{"compound": "A15 Mo3Ge", "system": "Hf_Mo defect, on 1 of 24 sublattice sites", "method": "r2SCAN+SOC", "remark": "doubtful: it includes the strain energy of another functional's geometry", "substitutional energy [eV]": -0.49}
{"compound": "Ga3Sc10As3", "space_group": "P-62m", "system": "Zn_Ga defect, on 1 of 6 sublattice sites", "method": "r2SCAN+SOC", "remark": "doubtful: it includes the strain energy of another functional's geometry", "substitutional energy [eV]": 1.12}
{"compound": "Pt2IrY3Mg3", "space_group": "P31m", "system": "neutral V_Mg defect, 27-atom simulation cell", "method": "r2SCAN+rVV10", "N(E) within ~0.4 eV of EF [states/eV per atom]": 0.597}
{"compound": "TaZrSi", "space_group": "I4/mmm", "system": "(001) surface plane, 7.3 Å slab", "method": "GAM", "remark": "doubtful: it includes the strain energy of another functional's geometry", "surface energy per unit area [J/m²]": 1.87}
{"compound": "TaMo3Se7Te", "space_group": "P3m1", "system": "neutral Te-on-Mo antisite (site 2 of 3), 36-atom cell, from the pure elements", "method": "HSE06", "remark": "doubtful: it includes the strain energy of another functional's geometry", "defect formation energy [eV]": 5.11}
{"compound": "MnFe4CoNi2", "space_group": "P2/m", "system": "neutral Co-on-Fe antisite (next to 4 Fe, 4 Mn and 4 Ni), 32-atom cell", "method": "HSE06", "N(E) within ~0.4 eV of EF [states/eV per atom]": 0.357, "electron spin polarization in an energy window around EF [%]": -41.37, "total magnetization of the cell [Bohr magnetons]": 73.75, "highest spin magnetic moment among all atomic sites [Bohr magnetons]": 3.616}
{"compound": "VHf2S6", "space_group": "R-3", "system": "two-dimensional crystal, 1-layer", "method": "HSE06+D3(BJ)", "remark": "doubtful", "E_vac − E_CBM [eV]": 5.94}
{"compound": "YAgSeTe", "space_group": "Cmm2", "system": "neutral Se interstitial, 32-atom cell, from the pure elements", "method": "r²SCAN", "defect formation energy [eV]": 0.53}
{"compound": "AlZnCuPd", "space_group": "P4mm", "method": "r2SCAN+D3(BJ)", "formation enthalpy [eV/atom]": -0.48}
{"compound": "Al5Ru6Ti", "space_group": "Cmmm", "system": "(010) surface plane, 19.0 Å slab", "method": "r²SCAN", "surface energy per unit area [J/m²]": 2.41}
{"compound": "ZnCd2Mg3Te6", "space_group": "P-4m2", "system": "Bi_Te defect (site 2 of 3), on 1 of 24 sublattice sites", "method": "SevenNet-0 (machine-learned potential)", "substitutional energy [eV]": 1.39}
{"compound": "AlW6Mo", "space_group": "C2/m", "method": "r²SCAN", "calculated band gap [eV]": 0.00}
{"compound": "HgTeSe2", "system": "As substituting for Se in a sheet, 1 in 24", "method": "LDA", "ionization energy [eV]": 5.48}
{"compound": "InPdTiZr", "space_group": "P4mm", "method": "rev-vdW-DF2", "remark": "doubtful: it includes the strain energy of another functional's geometry", "formation enthalpy [eV/atom]": -0.40}
{"compound": "Zn4TiZr5", "space_group": "P4/mmm", "system": "(110) surface plane, 9.2 Å slab", "method": "PBEsol", "workfunction [eV]": 4.05}
{"compound": "Ni9ZnGa2", "space_group": "P4/mmm", "method": "PBEsol", "N(E) within ~0.4 eV of EF [states/eV per atom]": 1.098, "electron spin polarization in an energy window around EF [%]": -28.73, "highest spin magnetic moment among all atomic sites [Bohr magnetons]": 0.378}